{"compound": "tetragonal In2Te5", "space_group": "I4/m", "method": "DFT (PBEsol)", "average electron effective mass [m0]": 0.30}
{"compound": "tetragonal Sc3Pt2In", "space_group": "P4/mmm", "method": "DFT (PBEsol)", "lowest Γ-point phonon frequency excluding acoustic modes (imaginary reported as negative) [cm⁻¹]": 51.99}
{"compound": "rhombohedral Sr2TeI2", "space_group": "R-3m", "method": "optB88-vdW", "elastic stiffness constant C13 [GPa]": 10.44, "elastic stiffness constant C33 [GPa]": 22.51, "elastic stiffness constant C44 [GPa]": 7.53, "Poisson's ratio νH in the Hill approximation": 0.273}
{"compound": "tetragonal MgInAlTe4", "space_group": "I-4", "method": "PBE0-1/3", "calculated lowest direct band-gap energy E_dir [eV]": 3.484}
{"compound": "Zr2PdZn3In2", "space_group": "P-4m2", "method": "DFT (PBEsol)", "lowest Γ-point phonon frequency excluding acoustic modes (imaginary reported as negative) [cm⁻¹]": 23.97}
{"compound": "Ca4PbO5", "space_group": "I4/m", "method": "SevenNet-l3i5 (machine-learned potential)", "modulus of rigidity (Hill average) [GPa]": 56.31, "E_Hill [GPa]": 141.0, "Poisson's ratio νH in the Hill approximation": 0.252, "polycrystalline P-wave velocity [km s⁻¹]": 5.849, "aggregate shear-wave velocity VS [km s⁻¹]": 3.367, "θD from elastic constants [K]": 451.8}
{"compound": "triclinic RbTaSICl3", "space_group": "P1", "method": "DFT (PBEsol)", "remark": "doubtful: the cell and its end members may not have kept one structure", "RbTaSCl4–RbTaSI4 mixing energy (C2 endmembers as reference) [meV/atom]": 9.987}
{"compound": "orthorhombic AlNbO4", "space_group": "Cmmm", "method": "TM", "average electron effective mass [m0]": 0.88}